* initially bare TiN(100), then modified (N replaced by O: 1.4 per nm²), recoil ejection of TiO from the surface, kick along the outward normal to the group TiO as a whole with ligands that it shared with its neighbours, which has 4 Ti-N and 4 O-Ti bonds to the surface and whose Ti lies 0.20 Å below the highest atom, 0.71 nm² cell at 0 K, one trajectory after a recoil of 11.17 eV: r²SCAN molecular dynamics sphere-integrated magnetic moment on the TiO fragment after 9.22 fs 0.74 μ_B, sphere-integrated magnetic moment on the TiO fragment after 19.4 fs 1.07 μ_B, sphere-integrated magnetic moment on the TiO fragment after 30.78 fs 1.36 μ_B, sphere-integrated magnetic moment on the TiO fragment after 44.48 fs 1.21 μ_B, sphere-integrated magnetic moment on the TiO fragment after 60.38 fs 1.20 μ_B, sphere-integrated magnetic moment on the TiO fragment after 82.83 fs 1.38 μ_B